DFT results

Within PBEsol, a perovskite-type SrTiO₃/BaZrO₃ superlattice with (110) interfaces (3 and 1 cation planes in turn, stress-free) (remark: not checked against measurements) is found to have a total energy minus the combined energy of 0.75 SrTiO₃ and 0.25 BaZrO₃, each in the perovskite structure of 112.7 meV per formula unit.